First-principles data

Compound  Space group  System  Theory  Result  observed
Au2 Mn1 Zr1  Fm$\bar{3}$m  -  DFT-r2SCAN  atomic volume 18.4 Å3/atom  -
Ga3 La1 O6  P6$_3$/mmc  -  DFT-r2SCAN  volumetric mass density 4.86 g/cc; decomposition energy ΔE$_d$ (compound minus competing phases) 259 meV per atom; energy of cohesion 5.22 eV per atom  -
alpha-Zn$_3$(PO$_4$)$_2$  -  -  DFT-r2SCAN  magnetic moment per atom 0.00 Bohr magnetons per atom  -
Mg2SiO4  I4/mmm  -  DFT-r2SCAN  magnetic moment per atom 0.00 Bohr magnetons per atom  -
Ag3 Bi1 Cl7  Cm  (010) surface  r2SCAN+rVV10  WF 6.59 eV  -
Al2 O4 V1  Cmcm  -  r2SCAN+U  largest atom-resolved magnetic moment 2.13 μB; saturation magnetization 0.00 T; energy of the lowest non-ferromagnetic order relative to the ferromagnetic state -278 meV per magnetic atom  -
Fe1 O1  P2$_1$/c  -  r2SCAN+U  formation energy from the elements -1.41 eV per atom  Fe1 O1 (Fm-3m): formation enthalpy -64.3 kcal/mol (291 K)
VO  Pbcm  transition: Néel  HSE06 fit to orders  mean-field Néel temperature T_N from HSE06 energy mapping 1710 K; Curie-Weiss temperature from HSE06 energy mapping -2679 K; magnon band width W$_{mag}$ (HSE06 fit to spin configurations) 341 meV; spin-wave velocity v$_{sw}$ from exchange constants fitted to magnetic orders in HSE06 60.7 km s⁻¹  -